{"compound": "trigonal NbW3S7Se", "space_group": "P3m1, #156", "method": "GFN1-xTB (tight binding)", "density of states within about 0.4 eV of the Fermi energy [states/eV per atom]": 0.251}